ωB97M-V/SMD//B3LYP-D4 predicts that the second intermediate in Ge–Si bond cleavage of Ge(SiH₃)(OH)₂-SiH₃ (SiGe cluster model) by HF in water (6 further explicit waters, etchant at 1 mol/L, associative path; at this point: with the bond broken and a new group on the center) has an intrinsic atomic orbital charge on the central Ge of 1.35 e, an intrinsic atomic orbital charge on the leaving Si of -0.25 e and a Ge-F Wiberg bond order (new bond) of 0.60.
ωB97M-V/SMD//B3LYP-D4 predicts that the second intermediate in the aqueous cleavage of the Ge-H bond of GeH3-H by OH⁻ with N(CH3)4⁺ (3 further explicit waters, etchant at 1 mol/L, its parts already together, associative path; at this point: with the bond broken and a new group on the center) has an intrinsic atomic orbital charge on the central Ge of 0.81 e, an intrinsic atomic orbital charge on the leaving H of -0.53 e and a Ge-O Wiberg bond order (new bond) of 0.76.
ωB97M-V/SMD//B3LYP-D4 predicts that the second intermediate in the aqueous cleavage of the Ge-Si bond of Ge(SiH3)(OH)2-SiH3 (a cluster model of SiGe) by OH⁻ (no further explicit waters, etchant at 1 mol/L, associative path; at this point: with the bond broken and a new group on the center) has an intrinsic atomic orbital charge on the central Ge of 1.32 e and an intrinsic atomic orbital charge on the leaving Si of -0.29 e.